Simulation summary

compound; system; theory; remark; result
a free-standing (101) film of 8 cation layers cut from polar orthorhombic (Pca21) Hf0.5Zr0.5O2; polar axis c, Hf and Zr in alternate planes, with 2 × (O replaced by 2 F) on each face per 37 Å² cell; r2SCAN+rVV10; "not checked against measurements; it may have no barrier to the lower form; only metastable"; "avg. bond length (cation layer no. 1 from the +P surface) 2.080 Å; avg. bond length (cation layer no. 2 from the +P surface) 2.140 Å; avg. bond length (cation layer no. 3 from the +P surface) 2.129 Å; avg. bond length (cation layer no. 4 from the +P surface) 2.122 Å; avg. bond length (cation layer no. 5 from the +P surface) 2.127 Å; avg. bond length (cation layer no. 6 from the +P surface) 2.117 Å"
slab model of the monoclinic ZrO2 (-111) surface (P21/c, free-standing, 5 cation layers); relaxed in-plane lattice parameters, as-cut surface areas, clean surfaces; r2SCAN+rVV10; not checked against measurements; "⟨d_bond⟩ in cation layer 1 from the surface (both faces averaged) 2.116 Å; ⟨d_bond⟩ in cation layer 2 from the surface (both faces averaged) 2.138 Å; ⟨d_bond⟩ in cation layer 3 from the surface (both faces averaged) 2.137 Å"